{"formula": "yttrium carbide (YC)", "sg": "Cmcm, no. 63", "xc": "r2SCAN+rVV10", "theoretical band gap Eg [eV]": 0.0}
{"formula": "lithium niobium oxide (Li3NbO3)", "sg": "Pmn21, no. 31", "xc": "DFT (r2SCAN)", "theoretical band gap Eg [eV]": 1.6}